Simulation summary

Q: What does HSE06 hybrid DFT give for Nb5Te4 (110) in I4/m, #87 (7.3 Å thin film)?
A: The density of states within about 0.2 eV of the Fermi level is 0.392 states/eV per atom.

Task: estimate the r2SCAN meta-GGA result for Mn3Rh (111) in Pm-3m, #221 (8.2 Å thin film).
Answer: density of states within about 0.2 eV of the Fermi level 1.288 states/eV per atom

Task: estimate the HSE06 hybrid DFT result for Ta2Nb5Co6 (10-11) in R-3m, #166 (8.4 Å thin film).
Answer: density of states within about 0.2 eV of the Fermi level 0.823 states/eV per atom

Task: estimate the r2SCAN meta-GGA result for SrCu2Sn in P6_3/mmc, #194.
Answer: density of states within about 0.2 eV of the Fermi level 0.327 states/eV per atom, shear modulus (Hill average) 28.23 GPa, Young's modulus (Hill average) 72.43 GPa, elastic constant C11 139.9 GPa, elastic constant C12 59.63 GPa and elastic constant C13 12.79 GPa

Task: estimate the optB88-vdW result for RhIn2 (110) in Fm-3m, #225 (11.1 Å thin film).
Answer: density of states within about 0.2 eV of the Fermi level 0.531 states/eV per atom

Task: estimate the GGA-PBEsol result for the (001) surface of TaNb4Se2S2 in C2/m (6.9 Å film).
Answer: density of states within about 0.2 eV of the Fermi level 0.703 states/eV per atom

Q: What does GGA-PBEsol give for Ti5Ru4Cu in P4/m, #83?
A: The density of states within about 0.2 eV of the Fermi level is 0.701 states/eV per atom, the shear modulus (Hill average) is 85.88 GPa, the Young's modulus (Hill average) is 227.0 GPa, the elastic constant C11 is 320.2 GPa, the elastic constant C12 is 165.5 GPa and the elastic constant C13 is 139.7 GPa.

Task: estimate the GGA-PBEsol result for FePt2 (001) in I4/mmm, #139 (17.0 Å thin film).
Answer: density of states within about 0.2 eV of the Fermi level 0.823 states/eV per atom, spin polarisation near the Fermi level -24.88 %, largest spin moment on one atom 2.986 μB, magnetocrystalline anisotropy per area of the film (positive for an easy axis) 35.73 mJ/m² and orbital moment of the most magnetic element 0.045 μB